Calculated properties

| compound | space group | system | method | remark | equilibrium Ea for diffusion via vacancies, from the ground-state site [eV] |
|---|---|---|---|---|---|
| Os | P6_3/mmc | Be impurity | r2SCAN | this method missed its lab check on differences between solutes | 5.43 |